DFT results

crystal  space group  system  theory  remark  result  lab value
rhombohedral CoNiSi4  R-3m  +4.5% uniaxial strain along [0001]  DFT (PBE)  -  average lateral strain -1.036 %  -
rhombohedral CdMg4S5  R3m  -  revPBE  -  theoretical E_g 2.65 eV  -
SnSiGe2  P2  -  DFT-LDA  -  theoretical E_g 0.00 eV  -
monoclinic ScGaAl2N4  Pm  -0.8% biaxial strain in the (001) plane  DFT (PBE)  -  atomic volume 11.8 Å^3/atom  -
tetragonal TaSbO5  I4mm  -  DFT (r2SCAN)  doubtful: it includes the strain energy of another functional's geometry  ΔE_f -2.09 eV/atom  -
Pb2SSe  P4/mmm  -  rSCAN  doubtful: it includes the strain energy of another functional's geometry  relative total energy (Amm2 phase taken as zero) -37.03 meV atom⁻¹  -
Ni3GeSi2  Pm  -2% uniaxial strain along [001]  DFT (PBEsol)  -  theoretical E_g 0.00 eV  -
fcc Ir  -  -  DFT (r2SCAN)  -  average DOS within approximately ±0.2 eV of the Fermi level 0.882 states/eV per atom; average band velocity magnitude at E_F 8.176 10⁵ m/s; G_VRH 237.3 GPa; polycrystalline Young's modulus (Hill) 589.0 GPa; elastic constant C11 631.9 GPa; elastic constant C12 253.2 GPa  shear modulus 221 GPa (fcc), Young's modulus 528 GPa (fcc), C11 580 GPa (single crystal, 300 K), C12 242 GPa (single crystal, 300 K)
trigonal In3GaSe2S2  P3m1  -3% biaxial strain in the (0001) plane  PBE+D3(BJ)  -  (0001) out-of-plane strain 1.785 %  -
Ge2HfTiO6  Fm-3m  -  DFT (PBE)  -  lowest zone-center optical phonon frequency (negative if imaginary) -249.6 cm-1  -
cubic Hf3TiN4  Pm-3m  +2% biaxial strain in the (111) plane, other dimensions held  DFT (r2SCAN)  -  average DOS within approximately ±0.2 eV of the Fermi level 0.383 states/eV per atom; E_strain 16.90 meV atom⁻¹; mean in-plane normal stress in the tension-positive convention 12.19 GPa  -
monoclinic SnGeSi2O8  C2  +0.8% uniaxial strain along [100]  PBE+D3(BJ)  -  atomic volume 13.9 Å^3/atom  -